DFT results

1. adsorbed Ta(NH2)F on ε-TaN(10-11) (N termination): rev-vdW-DF2 shortest adsorbate-to-substrate Ta–N bond distance 1.98 angstrom, shortest adsorbate-surface Ta-Ta bond length 2.81 angstrom, shortest adsorbate-to-substrate N–Ta bond distance 2.17 angstrom, Ta–F bond length in the adsorbate 1.90 angstrom, Ta–N bond length in the adsorbate 2.16 angstrom, maximum N–H bond distance in the adsorbate 1.03 angstrom